At the r2SCAN ΔSCF on r2SCAN+rVV10 geometries level, an F atom (bonded to C; F-C 1.37 Å; one of 3 alike) of intact adsorbed hexafluoroacetylacetone (enol) on monoclinic HfO₂(001) after fluorination, with 7.6 F atoms/nm² in bridge sites (surface coverage 0.95 nm⁻²) (remark: its lab check passed, but had no case like this; one of several forms of this termination; the surface is metastable, as it has a lower form; at best metastable, as a reacted form is lower) shows a BE(F 1s) relative to E_vac of the surface prior to adsorption (single-line experimental calibration) of 693.00 eV.
At the PBEsol ΔSCF on r2SCAN+rVV10 geometries level, an F atom (in F5W; bonded to W; accepting an H bond from O; one of 4 alike) of the adsorbed product of the step O-H* + WF6 → O-WF5* + HF on hydroxylated wurtzite ZnO(101̄0) (OH_t 3.0 nm⁻², OH_br 3.0 nm⁻², H₂O 3.0 nm⁻²) (surface coverage 0.75 nm⁻²) (remark: its lab check passed, but had no case like this; the product may have lower forms; less sure, as electrons probably drifted into a level that the hole pulls down) shows a BE(F 1s) relative to E_vac of the surface prior to adsorption (single-line experimental calibration) of 690.61 eV.
According to PBEsol ΔSCF on r2SCAN+rVV10 geometries, an F atom (bonded to W, and to Al of the surface; accepting an H bond from N) of intact adsorbed WF6 on AlN(101̄0) with one OH on each surface Al atom and one H on each surface N atom (surface coverage 1.08 nm⁻²) (remark: its lab check passed, but had no case like this; the surface is metastable, as it has a lower form; partly dissociated, with a bond stretched by over 18%; at best metastable, as a reacted form is lower; a bond of the surface opens) has a BE(F 1s) relative to E_vac of the surface prior to adsorption (single-line experimental calibration) of 690.80 eV.